With LDA, we obtain for a 2D sheet of 3R-MoSSe (space group #160) (thickness of 4 layers) a cleaving energy of 0.3 J/m^2. Calculations on a (0001) slab of hcp Cd (space group #194) (slab thickness = 15.9 Å) with PET-OMat-S (machine-learned potential) yield a surface energy per unit area of 0.3 J/m^2. Experiment gives Cd (phase not stated) a mean surface energy of 0.67 J/m² (573 K).